LAK run on orthorhombic ZnSnN₂ (space group Pmn2₁) finished: energy relative to the Pna21 order = 102.1 meV/atom